{"compound": "ScNbSe2Te2", "system": "sheet", "method": "DFT-PBEsol", "DOS near EF (about ±0.2 eV) [states/eV per atom]": 0.364}